Simulation summary

SrF2(110) (Fm-3m) grown on Ge3N4(10-10) (P31c) by r2SCAN+rVV10 -> work of separation 1.23 J/m², shortest distance across 1.77 Å, interface dipole -1.51 eV
Rh(100) (Fm-3m) grown on TaIr3(100) (Pm-3m), lattice match 2 by r2SCAN+rVV10 -> work of separation 7.36 J/m², shortest distance across 2.71 Å, contact potential 0.0755 eV
Cs(110) (Im-3m) grown on InBi(102) (P4/nmm) by r2SCAN+rVV10 -> work of separation 1.01 J/m², shortest distance across 3.52 Å, contact potential -2.08 eV
CdSe(110) (F-43m) grown on RbTbSe2(10-14) (R-3m) by r2SCAN+rVV10 -> work of separation 0.542 J/m², shortest distance across 2.71 Å, interface dipole 1.29 eV
Pnma NaMgF3(001) on Pnma YFeO3(100) by r2SCAN+rVV10 -> work of separation 1.94 J/m², shortest distance across 2.00 Å, interface dipole -0.501 eV
CaF2(111) (Fm-3m) grown on ScAlN2(010) (Pmc2_1) [wurtzite (10-10)] by r2SCAN+rVV10 -> work of separation 1.10 J/m², shortest distance across 2.14 Å, interface dipole 0.192 eV
Tb(0001) (P6_3/mmc) grown on Ru7B3(0001) (P6_3mc) by r2SCAN+rVV10 -> work of separation 4.69 J/m², shortest distance across 2.75 Å, contact potential -1.42 eV
CsCl(110) (Pm-3m) grown on Ca2SnO4(010) (Pbam) by r2SCAN+rVV10 -> work of separation 0.960 J/m², shortest distance across 2.77 Å, interface dipole -0.488 eV